compound & symmetry & method & remark & ΔE$_{mix}$ vs. P$\bar{3}$m1 Cs$_2$CoS$_2$F and P$\bar{3}$m1 Cs$_2$CoSe$_2$F [meV/atom] \\
\hline
Cs$_4$Co$_2$SeS$_3$F$_2$ & Cm & r²SCAN+rVV10 & doubtful: it includes the strain energy of another functional's geometry & 3.674 \\